DFT results

formula  symmetry  system  theory  remark  result
calcium silver phosphide CaAg4P2  Cmmm, No. 65  (001) in-plane biaxial strain of -1.6%  PET-MAD-S 1.6 (machine-learned potential)  -  ΔE vs. the undeformed cell 3.616 meV/atom; mean in-plane normal stress in the tension-positive convention -2.034 GPa
ZrTaSi  P4/nmm  -  r2SCAN meta-GGA  -  electronic density of states near the Fermi level (within about 0.2 eV) 0.405 states/eV per atom; intraband plasma frequency ωp (isotropic average) 4.210 eV; free-carrier plasma energy in the ab plane 4.777 eV; c-axis Drude plasma frequency 2.741 eV; ⟨ρλ⟩ (orientational average) 16.84 10⁻¹⁶ Ω m²; ρ0λ within the basal plane 13.71 10⁻¹⁶ Ω m²
tungsten titanium carbide W4TiC5  Amm2, No. 38  -  AM05  doubtful: it includes the strain energy of another functional's geometry  E_f -0.19 eV atom⁻¹
AlB2-type B2Sc  -  (0001) in-plane biaxial strain of +0.8%  PET-OMat-S (machine-learned potential)  -  lowest optical phonon frequency at Γ (imaginary shown as negative) 404.8 1/cm
CGe3Si2  Imm2, No. 44  +1% biaxial strain in (001), no Poisson relaxation  DFT (PBEsol)  without LO-TO splitting  maximum zone-center phonon frequency (no LO-TO splitting) 631 1/cm
lanthanum molybdenum gallium carbide LaMo2Ga2C  P4/mmm, No. 123  -  HSE06 hybrid DFT  -  mean atomic volume 17.1 Å³ per atom
tantalum titanium vanadium nitride Ta4TiVN6  P-6, No. 174  -  r2SCAN meta-GGA  -  E_f -1.39 eV atom⁻¹
Au2InGaO4  P-6m2  -  HSE06 hybrid DFT  -  computed band gap Eg 0.87 eV
strontium calcium mercury germanide SrCaHgGe  I-4m2, No. 119  -  DFT (PBEsol)  -  mean atomic volume 26.6 Å³ per atom
calcium tin lead telluride CaSnPbTe3  Imm2, No. 44  -  r2SCAN+SOC  -  E_f -0.84 eV atom⁻¹
Cs5FH4  R-3m, No. 166  -  r2SCAN+D3(BJ)  -  harmonic mean of the directional hole effective masses 1.176 m_0
Al2CaMg4Sn2Sr  Amm2, No. 38  -  r2SCAN meta-GGA  -  E_f -0.34 eV atom⁻¹
indium tantalum niobium oxide In2TaNbO8  P2, No. 3  -  MACE-MPA-0 (machine-learned potential)  -  bulk modulus B 160 GPa
eta-AuSn4  Ccce  +3% uniaxial strain along [100], other dimensions held  MACE-MPA-0 (machine-learned potential)  -  ΔE vs. the undeformed cell 4.814 meV/atom; tension-positive uniaxial stress 1.881 GPa
CdMnO2Se2Sr2  Cm, No. 8  constrained to the Sr2MnZnO2Se2 lattice  HSE06 hybrid DFT  -  computed band gap Eg 2.74 eV
Na4AgI5  Immm  -  HSE06 hybrid DFT  -  computed band gap Eg 3.46 eV